Calculated properties

* NbSiSb (001) (P4/nmm, #129): r2SCAN work function 4.89 eV
* Na2SnSe3 (P21/c, #14): r2SCAN calculated band gap 1.82 eV
* TbSb3S6 (P21/m): HSE06 (remark: 4f levels left out) calculated band gap 1.52 eV
* Ta2CuGa3 (20-21) (P63/mmc, #194): r2SCAN surface energy 1.79 J/m2
* CaRu2B2 (I4/mmm, #139): r2SCAN magnetic moment 0.00 μB/atom
* Fe6Co (01-12) (R-3m, #166): r2SCAN surface energy 2.64 J/m2
* Sb2S (P-3m1, #164): r2SCAN+rVV10 density 5.57 g/cm³, energy above competing phases 66 meV/atom, cohesive energy 3.00 eV/atom, states at Fermi level 0.04 per eV per atom
* Ni4Ir (121) (I4/m, #87): r2SCAN adsorption energy of whole H2O in r2SCAN -0.51 eV
* BaZn2O3 (Cmc21, #36): r2SCAN+rVV10 volume 14.8 Å³/atom
* Ca3HgCo16O32 (P1, #1): r2SCAN+U (remark: the magnetic order is undecided) largest atomic moment 1.08 μB, magnetisation 0.00 T, lead of parallel spins over the best other order -14 meV per magnetic atom
* B2CS (I-42d, #122): r2SCAN density 3.09 g/cm³, energy above competing phases 78 meV/atom, cohesive energy 5.94 eV/atom
* Hf5BN4 (110) (I4/m, #87): r2SCAN surface energy 2.14 J/m2
* 1T-ZrS2 (P-3m1, #164), neutral vacancy on the sulfur sublattice, S-rich: r2SCAN+rVV10 formation energy 3.59 eV
* MnVO4 (Imma): r2SCAN+U formation energy -2.20 eV/atom
* chalcopyrite CuAlTe2 (110): the study of adsorption in HSE06+D4 (starting from r2SCAN's structures) (remark: at this coverage) adsorption energy of H by HSE06+D4 0.60 eV
* NaZn2GaSe4 (I-42m): r2SCAN+rVV10 elongation of the equilibrium shape 1.07, flatness of the equilibrium shape 1, share of the equilibrium shape on its main form of face 42 %, mean surface energy of the equilibrium shape 0.46 J/m², formation energy of a 5 nm particle -0.774 eV per atom, sphericity of the equilibrium shape 0.93